| Crystal | Symmetry | experiment | Functional | Result |
|---|---|---|---|---|
| rhombohedral Li5Sr4Ta7O24 | R3 | - | DFT-r2SCAN | ρ 6.98 g/cm³; energy relative to competing phases 58 meV atom⁻¹; atomisation energy per atom 6.53 eV atom⁻¹ |
| antifluorite Na2Se | - | density = 2.62 g/cm³ (298 K), cohesive energy = 2.72 eV per atom (heats of formation) | DFT-r2SCAN | ρ 2.66 g/cm³; energy relative to competing phases -242 meV atom⁻¹; atomisation energy per atom 2.83 eV atom⁻¹ |
| orthorhombic ZrBrCl2 | Cmcm | - | rev-vdW-DF2 | ρ 3.61 g/cm³; energy relative to competing phases 10 meV atom⁻¹; electronic DOS g(E_F) 0.31 per eV per atom |
| AuBiAs6P8 | Pnma | - | DFT-r2SCAN | ρ 4.79 g/cm³; energy relative to competing phases 39 meV atom⁻¹; atomisation energy per atom 3.13 eV atom⁻¹ |
| tetragonal BaAl2ThO6 | P4/mmm | - | DFT-r2SCAN | ρ 7.70 g/cm³; atomisation energy per atom 6.72 eV atom⁻¹ |
| tetragonal CeSi2 | I4_1/amd | density = 5.31 g/cm³ (body-centred tetragonal) | DFT-r2SCAN | ρ 5.34 g/cm³; energy relative to competing phases -15 meV atom⁻¹; atomisation energy per atom 5.11 eV atom⁻¹; electronic DOS g(E_F) 0.71 per eV per atom |
| K2ZnPb | Cmcm | - | r²SCAN+rVV10 | ρ 4.12 g/cm³; energy relative to competing phases 8 meV atom⁻¹; atomisation energy per atom 1.85 eV atom⁻¹ |
| orthorhombic Na2PtTe2 | Immm | - | r²SCAN+rVV10 | ρ 6.03 g/cm³; energy relative to competing phases 1 meV atom⁻¹; atomisation energy per atom 3.49 eV atom⁻¹ |